First-principles data

ZnAu₃Sc₂Mg₂ (P-4m2, No. 115) by PBEsol -> theoretical band gap 0.00 eV
Pb3MgSeTe3 (Amm2) by HSE06 -> theoretical band gap 1.07 eV
GeSiN₂O (Cm, No. 8), +1.5% (001) biaxial strain by PBE0 -> theoretical band gap 5.93 eV
Pt₃W₂ (I4/mmm, No. 139), with the lattice vectors of Cr₂Pt₃ by OFR2 -> theoretical band gap 0.00 eV
InB2As3 (Imm2), on the lattice of GaB2As3 by optB88-vdW -> theoretical band gap 0.21 eV
ZnHg₂MgS₄ (I-42m, No. 121) by DD-r²SCANH -> theoretical band gap 2.15 eV
CuAsN2 (I-42d) by GW (G0W0 from HSE06) -> theoretical band gap 1.26 eV
SrRa₃Se₄ (Cmmm, No. 65) by DD-RSH-CAM -> theoretical band gap 3.67 eV